Calculated properties

OH-terminated amorphous SiO2 (4.1 OH nm⁻²), reaction Mo(CO)6 → Mo(CO)5* + CO at a full inhibitor layer of 1,2,4-triazole (bound by triazole + OH* → C2H2N3* + H2O; 3.4 per nm²), less one molecule per cell,, 1.45 nm² surface unit cell, gas-phase pressure of 10 Pa by transition-state theory on optB88-vdW//r2SCAN+rVV10 (remark: not checked against measurements; one patch of a glass that a learned potential made; the slab has a lower form; with estimated vibrations) → log10 of the rate constant of the reaction from the adsorbed state in s⁻¹ (250 °C) -3.9
reduced-density amorphous InGaZnO4 (ρ = 4.75 g cm⁻³), O atom (bonded to 2 In and 1 Zn; 3.91 Å from the defect) at an O vacancy (charge 0; the missing O was bonded to 2 In and 1 Ga; nearest metals Ga at 1.4 Å, In at 1.7 Å, In at 2.3 Å, Ga at 3.3 Å and Zn at 3.8 Å) by DFT-r2SCAN (remark: not checked against measurements; a learned potential made the glass; with the core hole its sign may differ) → initial-state O 1s binding-energy shift (relative to its element's mean in the defect-free film) -0.03 eV, initial-state O 1s binding-energy shift (relative to the same atom without the defect) 0.09 eV